{"compound": "LaYAsSb", "space_group": "No. 160", "method": "HSE06 hybrid DFT", "D(E) averaged from about 0.2 eV below to about 0.2 eV above E_F [states/eV per atom]": 0.084}
{"compound": "SrNiPdGaSi", "space_group": "No. 28", "method": "HLE17", "D(E) averaged from about 0.4 eV below to about 0.4 eV above E_F [states/eV per atom]": 0.567}